DFT results

Task: estimate the mBEEF result for Al5 Cu1 in C2/m, monoclinic.
Answer: DOS near E_F (about ±0.2 eV) 0.353 states/eV per atom

Task: estimate the rVV10 result for Nb3 Te2 in I4/mmm, tetragonal (remark: without LO-TO splitting).
Answer: top zone-centre optical mode 252 cm⁻¹